r2SCAN meta-GGA gives K2SiO3 (Cmcm) a shear modulus of 25 GPa and an elastic modulus (E) of 64 GPa. r2SCAN meta-GGA gives LiNbRu2 (Fm-3m) a shear modulus of 62 GPa and an elastic modulus (E) of 167 GPa. r2SCAN meta-GGA predicts that MnFeCo2Al3 (I4mm) has a shear modulus of 108 GPa and an elastic modulus (E) of 257 GPa. r2SCAN meta-GGA predicts that Zr4Ti3TaMn12Ni4 (R3) has a shear modulus of 77 GPa and an elastic modulus (E) of 186 GPa. r2SCAN meta-GGA predicts that SrMn2Co2Al2Ge2 (P4mm) has a shear modulus of 61 GPa and an elastic modulus (E) of 144 GPa. r2SCAN meta-GGA gives Si3B22C4 (P1) a shear modulus of 194 GPa and an elastic modulus (E) of 449 GPa. r2SCAN meta-GGA gives Na3In2 (P4_132) a shear modulus of 10 GPa and an elastic modulus (E) of 26 GPa. DFT (PBEsol) gives Ca3Lu2CrFe4C10 (Amm2) a shear modulus of 76 GPa and an elastic modulus (E) of 193 GPa. r²SCAN+U predicts that Cu4FeGa3Rh2O11 (P3m1) has a shear modulus of 52 GPa and an elastic modulus (E) of 143 GPa. r²SCAN+rVV10 gives TaOI2Cl (C2/m) a shear modulus of 16 GPa and an elastic modulus (E) of 41 GPa. r2SCAN meta-GGA predicts that HfFe11Co4Be32 (F-43m) has a shear modulus of 145 GPa and an elastic modulus (E) of 329 GPa. r2SCAN meta-GGA predicts that Cr3Si-type Nb3Si has a shear modulus of 79 GPa and an elastic modulus (E) of 208 GPa. r²SCAN+U gives Ni3O4 (C2/m) a shear modulus of 58 GPa and an elastic modulus (E) of 159 GPa. r2SCAN meta-GGA predicts that ilmenite-type ZnGeO3 (R-3) has a shear modulus of 63 GPa and an elastic modulus (E) of 171 GPa. r2SCAN meta-GGA gives YRu3Te3O18 (R32) a shear modulus of 38 GPa and an elastic modulus (E) of 99 GPa. r²SCAN+rVV10 gives berndtite (SnS2) (P-3m1) a shear modulus of 23 GPa and an elastic modulus (E) of 56 GPa.